Calculated properties

When K2CaH3F in Immm is calculated with HSE06, the calculated direct gap Eg^dir is 4.51 eV and the calculated band gap with SOC is 4.43 eV.
We ran r2SCAN on Cu3Te2S2 in C2/m and found that its energy width ΔE of the hyperbolic window is 0.00 eV and its interband ε2 averaged over 800–2500 nm is 21.
We ran r2SCAN+U on FeMn7Ca5Sr3O24 in Cm and found that its net spin moment is 0.17 μ_B/atom.
When Rh2La3Si3 in Cmcm is calculated with r2SCAN, the real part ε1 of the complex permittivity for 633 nm light is 4.9 and the imaginary part of the dielectric function at 633 nm is 18.
We ran r2SCAN+U+rVV10 on MnLiRb2Cl6 in P-3m1 and found that its net spin moment is 0.40 μ_B/atom.
We ran r2SCAN on ScAgS2 in R-3m and found that its NN Sc–S separation is 2.60 Å and its NN Ag–S separation is 2.79 Å.
We ran r2SCAN on Cu2YKP2 in P-3m1 and found that its calculated energy band gap is 0.00 eV.
When Fe5ZrSi3 in P4/mmm is calculated with r2SCAN, the bulk modulus is 166 GPa.
When YCe3S4 in Pm-3m is calculated with HSE06, the calculated energy band gap is 0.00 eV.
When Co4TiSc in F-43m is calculated with r2SCAN, the Sc 3d electron count per atom (filled states) is 2.0, the occupied Sc 3d band centre relative to EF is -2.36 eV, the Ti 3d electron count per atom (filled states) is 2.9, the occupied Ti 3d band centre relative to EF is -2.11 eV, the Co 3d electron count per atom (filled states) is 7.8 and the occupied Co 3d band centre relative to EF is -2.62 eV.
We ran r2SCAN on Nb6RuAl in Pm-3 and found that its Nb–Nb nearest-neighbor distance is 2.53 Å, its NN Nb–Ru separation is 2.87 Å and its NN Nb–Al separation is 2.89 Å.
When RaMg(CO3)2 in R-3m is calculated with r2SCAN, the volume is 12.6 Å³/atom.
When MnCs3Br7 in P4/mbm is calculated with HSE06, the calculated direct gap Eg^dir is 1.21 eV.
When Pd2ZnKF8 in P-1 is calculated with r2SCAN, the magnetic moment on the palladium atom is 0.31 μ_B.
We ran r2SCAN+rVV10 on MgTe in Fm-3m and found that its NN Mg–Te separation is 2.96 Å.
When AuCoS2 in P6_3/mmc is calculated with r2SCAN, the calculated direct gap Eg^dir is 1.18 eV and the calculated band gap with SOC is 0.44 eV.
We ran r2SCAN on RhRuBaAs2 in I-4m2 and found that its density of states at the Fermi level is 0.41 per eV per atom.
We ran r2SCAN on InNaK2F6 in Fm-3m and found that its band gap pressure coefficient is 77.6 meV/GPa, its calculated derivative of the band gap with respect to ln V is -3.60 eV, its calculated volume deformation potential of the minimum direct band gap is -4.26 eV and its inverse volume compressibility is 46.4 GPa.
When monoclinic TaCeO4 is calculated with r2SCAN+U, the effective mass of holes at 2° to the c-axis is 38 mₑ.
We ran r2SCAN on Pd8Cr2V in C2/m and found that its vanadium 3d density of states at the Fermi energy per eV per vanadium atom is 1.88, its chromium 3d density of states at the Fermi energy per eV per chromium atom is 1.13 and its palladium 4d density of states at the Fermi energy per eV per palladium atom is 0.52.
When LiSO3Br in C2/m is calculated with r2SCAN+rVV10, the E_hull is 23 meV/atom, the cohesive energy (E_coh) is 3.95 eV/atom and the density ρ is 2.72 g cm⁻³.
When Zn2AuLa in Cmcm is calculated with r2SCAN, the interband contribution to ε2 at 3 eV is 9.8 and the interband contribution to ε2 at 5 eV is 6.5.
We ran r2SCAN on GaTi4Ge7 in I-4m2 and found that its average QTAIM charge of Ti is 1.29 e, its average QTAIM charge of Ga is -0.13 e and its average QTAIM charge of Ge is -0.72 e.
We ran r2SCAN on BaMg4AuZn2 in R-3m and found that its principal EFG component Vzz at the Ba site is -4.89 ×10²¹ V/m², its barium electric field gradient (EFG) asymmetry parameter is 0.00, its unsigned quadrupole coupling constant (QCC) of Ba is 27.9 MHz, its highest pure quadrupole resonance frequency of barium is 14.0 MHz, its principal EFG component Vzz at the Zn site is 1.42 ×10²¹ V/m² and its zinc electric field gradient (EFG) asymmetry parameter is 0.00.